Within GGA-PBEsol, antipolar orthorhombic (Pbca) ZrO2 (clamped to the polar phase's (011) plane at +1% biaxial strain, in its own lowest orientation) (remark: not checked against measurements) is found to have a relative energy (polar Pca2_1 film = 0) of -6.7 meV per formula unit.